Computed values

We ran r²SCAN+U on a (100)-oriented surface of triclinic BaFe2(P2O7)2 (P-1) (O termination above a half-occupied layer of Ba and P) and found that its surface energy is 0.6 J/m2.

We ran DFT-r2SCAN on a (011)-oriented surface of orthorhombic NaYTiO4 (Pbcm) (2 O termination above Na2Y2Ti2O4) and found that its surface energy is 1.1 J/m2.

When a (011)-oriented surface of monoclinic CuAu2F8 (P21/c) (F termination above F, Au and F) is calculated with DFT-r2SCAN, the surface energy is 0.2 J/m2.

We ran DFT-r2SCAN on the (0001) surface of Ba3Gd4O9 (R32) (ending in Gd over 3 O) and found that its surface energy is 1.1 J/m2.